First-principles data

Task: estimate the optB88-vdW result for L12 Pt3Ag (+2% [110] uniaxial strain).
Answer: minimum optical phonon frequency ω_min at the Γ point (imaginary modes negative) 108.0 cm^-1

Q: What does GGA-PBEsol give for tetragonal ordered In0.5Ga0.5As0.5P0.5 (P-4m2) (uniaxial ε_[001] = +1.5%, ε⊥ = 0)?
A: The minimum optical phonon frequency ω_min at the Γ point (imaginary modes negative) is 49.09 cm^-1.

Task: estimate the r2SCAN meta-GGA result for rhombohedral Ba2BiSbO6 (R-3).
Answer: minimum optical phonon frequency ω_min at the Γ point (imaginary modes negative) 24.36 cm^-1, one-third of the trace of the high-frequency dielectric tensor 4.901, direction-averaged n(0) 2.214 and optical anisotropy Δn (ne − no) -0.032

Q: What does EAM (force field) give for orthorhombic AgCu5 (Pmmm)?
A: The minimum optical phonon frequency ω_min at the Γ point (imaginary modes negative) is 71.31 cm^-1.

Q: What does PBEsol+D3(BJ) give for tetragonal Rb2AuH5 (I4mm) ((001) in-plane biaxial strain of +3.6%)?
A: The minimum optical phonon frequency ω_min at the Γ point (imaginary modes negative) is 64.56 cm^-1.

Q: What does GGA-PBEsol give for In4As2NP (Cm) (at 2 GPa)?
A: The minimum optical phonon frequency ω_min at the Γ point (imaginary modes negative) is 25.90 cm^-1.

Task: estimate the HSE06 hybrid DFT result for BSi2P (I-42d) (at 8 GPa).
Answer: minimum optical phonon frequency ω_min at the Γ point (imaginary modes negative) 206.7 cm^-1

Task: estimate the r2SCAN meta-GGA result for rhombohedral KScSe2 (R-3m).
Answer: minimum optical phonon frequency ω_min at the Γ point (imaginary modes negative) 108.8 cm^-1, one-third of the trace of the high-frequency dielectric tensor 5.775, direction-averaged n(0) 2.403 and optical anisotropy Δn (ne − no) -0.444